{"formula": "monoclinic CdGa4Sb4Se", "sg": "Cm", "case": "temperature: 300", "xc": "r²SCAN", "lattice thermal conductivity along the most conductive direction at 300 K (BTE, r2SCAN) [W/mK]": 10.80, "isotropic average of the lattice thermal conductivity tensor at 300 K without isotopic disorder (phonon Boltzmann equation, r2SCAN meta-GGA) [W/mK]": 9.40, "Γ_4ph/Γ_total of heat-carrying phonons at 300 K (r2SCAN, BTE) [%]": 16.0, "r2SCAN BTE mean free path Λ_50 at 50% thermal conductivity accumulation at 300 K [nm]": 245.5, "κ_L along a at 300 K (BTE, r2SCAN) [W/mK]": 8.66, "lattice thermal conductivity along the b axis at 300 K (BTE, r2SCAN) [W/mK]": 10.80}
{"formula": "Cu2InGaO4", "sg": "P-3m1", "xc": "r²SCAN", "lattice thermal conductivity along the most conductive direction at 300 K (BTE, r2SCAN) [W/mK]": 21.87}
{"formula": "quaternary Heusler TiFeCoAl", "xc": "r²SCAN", "lattice thermal conductivity along the most conductive direction at 300 K (BTE, r2SCAN) [W/mK]": 71.99}
{"formula": "triclinic RuMo2Se4", "sg": "P-1", "xc": "r2SCAN+rVV10", "lattice thermal conductivity along the most conductive direction at 300 K (BTE, r2SCAN) [W/mK]": 11.13, "fraction of lattice thermal conductivity κ_L retained in 50 nm grains at 300 K in r2SCAN with van der Waals interactions [%]": 30}
{"formula": "monoclinic HgCd2O3", "sg": "C2/m", "case": "temperature: 300", "xc": "r²SCAN", "lattice thermal conductivity along the most conductive direction at 300 K (BTE, r2SCAN) [W/mK]": 8.00, "isotropic average of the lattice thermal conductivity tensor at 300 K without isotopic disorder (phonon Boltzmann equation, r2SCAN meta-GGA) [W/mK]": 6.00, "Γ_4ph/Γ_total of heat-carrying phonons at 300 K (r2SCAN, BTE) [%]": 8.1, "r2SCAN BTE mean free path Λ_50 at 50% thermal conductivity accumulation at 300 K [nm]": 32.9, "κ_L along a at 300 K (BTE, r2SCAN) [W/mK]": 5.10, "lattice thermal conductivity along the b axis at 300 K (BTE, r2SCAN) [W/mK]": 5.31}
{"formula": "tetragonal CuCd2GaTe4", "sg": "I-42m", "xc": "r²SCAN", "lattice thermal conductivity along the most conductive direction at 300 K (BTE, r2SCAN) [W/mK]": 4.46, "κ_L(isotopically pure)/κ_L(natural) − 1 (r2SCAN, 300 K) [%]": 1.31}
{"formula": "Au2InGaO4", "sg": "P-3m1", "xc": "r²SCAN", "lattice thermal conductivity along the most conductive direction at 300 K (BTE, r2SCAN) [W/mK]": 21.22}
{"formula": "trigonal ordered Mg0.5Cd0.5Se0.5S0.5", "sg": "P3m1", "xc": "r2SCAN+rVV10", "lattice thermal conductivity along the most conductive direction at 300 K (BTE, r2SCAN) [W/mK]": 10.08, "κ_L enhancement of the isotopically pure crystal over natural abundance at 300 K in r2SCAN with van der Waals interactions [%]": 3.35}
{"formula": "LiSnN", "sg": "P63mc", "xc": "r2SCAN+rVV10", "lattice thermal conductivity along the most conductive direction at 300 K (BTE, r2SCAN) [W/mK]": 9.76}
{"formula": "monoclinic MgBe2Se3", "sg": "Cc", "xc": "r2SCAN+rVV10", "lattice thermal conductivity along the most conductive direction at 300 K (BTE, r2SCAN) [W/mK]": 20.25}
{"formula": "trigonal SrInIO6", "sg": "P-31c", "xc": "r²SCAN", "lattice thermal conductivity along the most conductive direction at 300 K (BTE, r2SCAN) [W/mK]": 6.06, "κ_L(isotopically pure)/κ_L(natural) − 1 (r2SCAN, 300 K) [%]": 0.15}
{"formula": "ZnBe3Te4", "sg": "I-42m", "case": "temperature: 300", "xc": "r²SCAN", "lattice thermal conductivity along the most conductive direction at 300 K (BTE, r2SCAN) [W/mK]": 22.23, "isotropic average of the lattice thermal conductivity tensor at 300 K without isotopic disorder (phonon Boltzmann equation, r2SCAN meta-GGA) [W/mK]": 24.10, "4ph share of heat-carrying phonon scattering at T = 300 K in r2SCAN [%]": 7.1, "r2SCAN BTE mean free path Λ_50 at 50% thermal conductivity accumulation at 300 K [nm]": 151.0, "κ_L along a at 300 K (BTE, r2SCAN) [W/mK]": 22.23, "lattice thermal conductivity along the b axis at 300 K (BTE, r2SCAN) [W/mK]": 22.23}